Simulation summary

Within GW (G0W0 from PBE), tetragonal ordered Sc0.5Al0.5N (P4/mmm, tetragonal) (+1.2% [110] uniaxial strain) is found to have a calculated smallest direct gap of 1.716 eV. Experiment gives BaAl4 (I4/mmm) a formation enthalpy of -28 kcal/mol (298 K). Within GGA-PBEsol, BaAl4 (I4/mmm) is found to have a heat of formation of -0.3 eV atom⁻¹. Within r²SCAN, cubic Laves phase LuAl2 is found to have an intrinsic resistivity at 300 K of 21 μΩ·cm. Within LDA, tetragonal ordered Sr0.5Ca0.5 (P4/mmm, tetragonal) is found to have a bulk elastic modulus of 16 GPa.